Calculated properties

Calculations on NiFeO3(OH) (Pc) with r2SCAN+rVV10 yield a density of 5.19 g/cm³, an energy above competing phases of 42 meV/atom and a cohesive energy of 4.59 eV/atom.
Calculations on SrLaTiO4 (Cmcm) with DFT-r2SCAN yield a density of 5.83 g/cm³ and a states at Fermi level of 0.266 per eV per atom.
Calculations on LaFeSi (P4/nmm) (no spin) with r2SCAN+rVV10 yield a density of 6.26 g/cm³, a cohesive energy of 5.09 eV/atom and a states at Fermi level of 0.97 per eV per atom.
With DFT-PBE, we obtain for NaYF4 (P3) a density of 4.14 g/cm³, an energy above competing phases of -33 meV/atom and a cohesive energy of 5.33 eV/atom. Experimentally, NaYF4 (β, fluorite structure, Fm-3m) has a density of 3.87 g/cm³ (298 K).
Calculations on Li3Mn3GeAs2 (P-62m) with DFT-r2SCAN yield a density of 4.74 g/cm³, a cohesive energy of 3.07 eV/atom and a states at Fermi level of 0.19 per eV per atom.
Calculations on VO2 (I4/m) with r2SCAN+U yield a density of 3.82 g/cm³ and an energy above competing phases of 51 meV/atom. Experiment gives VO2 (P21/c) a density of 4.65 g/cm³.
Calculations on Mg2MoO4Cl2 (Amm2) with DFT-PBE yield a density of 1.61 g/cm³, an energy above competing phases of 26 meV/atom and a cohesive energy of 4.90 eV/atom.
With DFT-r2SCAN, we obtain for Os2CuSnSb4 (I-42m) a density of 7.84 g/cm³, an energy above competing phases of 587 meV/atom, a cohesive energy of 3.66 eV/atom and a states at Fermi level of 0.72 per eV per atom.
Calculations on Cs2CrP2 (P-1) with HSE06+D3 yield a density of 4.05 g/cm³.
Calculations on K3Mn2Sc2F13 (I4/mmm) with r2SCAN+U yield a density of 3.40 g/cm³ and an energy above competing phases of 44 meV/atom.
Calculations on Cr3OsO8 (Cmmm) with DFT-r2SCAN yield a density of 6.62 g/cm³, an energy above competing phases of -18 meV/atom, a cohesive energy of 5.39 eV/atom and a states at Fermi level of 0.15 per eV per atom.
With DFT-r2SCAN, we obtain for Lu2Co12P7 (P-6) a density of 8.71 g/cm³, a cohesive energy of 4.97 eV/atom and a states at Fermi level of 0.37 per eV per atom.
With DFT-r2SCAN, we obtain for ZrTa2ReOs2 (P4/mmm) a density of 17.09 g/cm³, an energy above competing phases of 28 meV/atom, a cohesive energy of 8.05 eV/atom and a states at Fermi level of 0.47 per eV per atom.
Calculations on Rb2TiO3 (Cmcm) with DFT-r2SCAN yield a density of 4.23 g/cm³, an energy above competing phases of -38 meV/atom and a cohesive energy of 5.07 eV/atom.
Calculations on FeAsO4 (P21/c) with r2SCAN+U yield a density of 3.60 g/cm³ and an energy above competing phases of 27 meV/atom. In the lab, FeAsO4 (monoclinic, P21/c) shows a density of 4.32 g/cm³ (single crystal, specific gravity).
With r2SCAN+D4, we obtain for Sb6O5Cl8 (P1) a density of 3.99 g/cm³ and an energy above competing phases of 46 meV/atom.
Calculations on CsCuSe (Cmcm) with DFT-r2SCAN yield a density of 4.39 g/cm³, an energy above competing phases of 65 meV/atom and a cohesive energy of 3.16 eV/atom.
With DFT-PBE, we obtain for Fe5F12 (C2/m) a density of 3.68 g/cm³, an energy above competing phases of 51 meV/atom and a cohesive energy of 4.29 eV/atom.
With DFT-r2SCAN, we obtain for TmHf5NiGe2 (Amm2) a density of 11.92 g/cm³, an energy above competing phases of 81 meV/atom and a states at Fermi level of 0.85 per eV per atom.
Calculations on Lu2CI (P63/mmc) with DFT-r2SCAN yield a density of 9.76 g/cm³, a cohesive energy of 5.26 eV/atom and a states at Fermi level of 0.52 per eV per atom.
With r2SCAN+U, we obtain for MgFeO2 (P-1) a density of 4.76 g/cm³ and an energy above competing phases of 15 meV/atom.
With r2SCAN+D3, we obtain for Cd(OH)2 (P-3m1) a density of 4.99 g/cm³ and an energy above competing phases of -23 meV/atom. As measured, it has a density of 4790 kg/m³, or 4.79 g/cm³ (trigonal, 288 K).
With DFT-r2SCAN, we obtain for Sr3MnN3H (P21/m) a density of 4.56 g/cm³ and a cohesive energy of 4.06 eV/atom.
With vdW-DF-cx, we obtain for NbBr4F (I-4) a density of 3.97 g/cm³.
Calculations on KAuF4 (Pm-3m) with DFT-r2SCAN yield a density of 3.69 g/cm³ and a cohesive energy of 3.21 eV/atom. In experiments on KAuF4 (KBrF4 type, I4/mcm), the density is 5.07 g/cm³ (powder, X-ray density).
Calculations on SrNi2PtO6 (C2) with DFT-r2SCAN yield a density of 6.30 g/cm³, an energy above competing phases of 2 meV/atom and a cohesive energy of 4.80 eV/atom.
Calculations on K2ZrO3 (C2/m) with r2SCAN+rVV10 yield a density of 3.95 g/cm³, an energy above competing phases of 6 meV/atom and a cohesive energy of 5.47 eV/atom. Measurements on K2ZrO3 (Pnma) find a density of 3.3 g/cm³ (single crystal, X-ray density, X-ray diffraction).
With DFT-r2SCAN, we obtain for Fe2NiIrPt (Cm) a density of 14.16 g/cm³, an energy above competing phases of 116 meV/atom and a states at Fermi level of 0.76 per eV per atom.
With r2SCAN+rVV10, we obtain for Tl4TbTe5 (C2/m) a density of 7.97 g/cm³, an energy above competing phases of 71 meV/atom and a states at Fermi level of 0.22 per eV per atom.
Calculations on Cs2Hg3Te4 (Pnma) with r2SCAN+rVV10 yield a density of 6.33 g/cm³, an energy above competing phases of 62 meV/atom and a cohesive energy of 2.09 eV/atom.
With DFT-r2SCAN, we obtain for LiMnGe2O6 (C2/c) a density of 4.48 g/cm³, an energy above competing phases of 25 meV/atom and a cohesive energy of 4.92 eV/atom.
With r2SCAN+rVV10, we obtain for tetragonal Rb2TeI6 (P4/mnc) a density of 4.59 g/cm³, an energy above competing phases of -54 meV/atom and a cohesive energy of 2.32 eV/atom.